## PtNiPdSi2 (Pmc21)
r²SCAN results
mean atomic volume: 13.2 A^3/atom

## Ga3Co2Mn (P4/mmm)
r²SCAN results
heat of formation: -0.20 eV/atom

## ordered CdBe2Se1.5Te1.5 (P3m1)
HSE06 results
heat of formation: -0.57 eV/atom

## SnPt2U2 (P4/mbm), +4.5% shear strain between [100] and [001]
CHGNet 0.3.0 (machine-learned potential) results
total energy per atom referenced to zero strain: 1.331 meV per atom
shear stress: 0.418 GPa

## SnTeS4 (P-1), +1% biaxial strain in the (100) plane
GW (G0W0 from r2SCAN) results
computed minimum direct energy gap: 1.568 eV

## UCo2Ge2 (I4/mmm), +2.4% biaxial strain in the (001) plane, other dimensions held
SevenNet-l3i5 (machine-learned potential) results
lowest Γ-point phonon frequency excluding acoustic modes (imaginary reported as negative): 42.39 cm^-1

## Pb3SrPo4 (Pm-3m)
HSE06 results
mean atomic volume: 37.5 A^3/atom

## IBr3 (P-1), at 1 GPa
r2SCAN+D3(BJ) results
hole conductivity effective mass (directional harmonic mean): 1.686 mₑ

## gamma-titanium aluminide, +3% shear strain between [110] and [001]
r²SCAN results
computed electronic band gap: 0.00 eV
measured: unstrained TiAl (phase not stated): band gap = 0 eV (metallic, no gap)

## Ti2Al2O7 (C2/c), +1.5% uniaxial strain along [001]
r²SCAN results
computed minimum direct energy gap: 4.201 eV

## GaHf4S8 (F-43m)
r²SCAN results
heat of formation: -1.60 eV/atom

## CaSrGeO4 (Cmcm)
EV93 results
effective mass of electrons: 0.45 mₑ

## AgNi4Pd (F-43m), on the lattice of PdCu4Ag
TPSS results
N(E) within ~0.2 eV of EF: 1.389 states/eV per atom
spin polarization near the Fermi level: -60.30 %
max. atomic spin moment ms: 0.540 μ_B

## Mn6SSe4Te (P3m1)
PBEsol results
heat of formation: -0.14 eV/atom

## Y3PdMg2 (P4/mmm)
MS-PBEl results
N(E) within ~0.2 eV of EF: 0.850 states/eV per atom

## CrIn (Fd-3m)
r2SCAN+rVV10 results
N(E) within ~0.2 eV of EF: 0.464 states/eV per atom
avg. Fermi velocity vF: 6.373 10⁵ m/s
max. atomic spin moment ms: 3.941 μ_B

## C4H7N3S2 (P21/c)
SevenNet-0+D3(BJ) (machine-learned potential) results
remark: doubtful: it relaxed to a cell whose proportions differ from the given one's by over 8%; without LO-TO splitting
ω_max(Γ): 3164 cm^-1

## Au2Ca4Se (P21/m)
v2-sregTM results
N(E) within ~0.4 eV of EF: 0.522 states/eV per atom

## ordered Hf0.125Zr0.875 (Immm), +2.4% biaxial strain in the (100) plane
SCAN+rVV10 results
N(E) within ~0.2 eV of EF: 1.050 states/eV per atom

## VTi2ZrC4 (C2/m)
PET-MAD-S 1.6 (machine-learned potential) results
Voigt–Reuss–Hill shear modulus: 163.9 GPa
modulus of elasticity (Hill average): 398.1 GPa
ν_VRH: 0.214
vL (polycrystal): 8.997 km s⁻¹
aggregate shear-wave velocity VS: 5.424 km s⁻¹
Debye temperature from elastic constants: 811.5 K

## Ga4ScZr (P6/mmm)
PBEsol results
heat of formation: -0.57 eV/atom

## CuIr6Ti5 (Immm)
r2SCAN+rVV10 results
heat of formation: -0.84 eV/atom

## Sn5Si4C (Imm2)
OFR2 results
N(E) within ~0.2 eV of EF: 0.216 states/eV per atom

## BiScS (P4/nmm)
LAK results
remark: doubtful: the k-mesh, or the interpolation on it, may be too coarse
N(E) within ~0.2 eV of EF: 0.104 states/eV per atom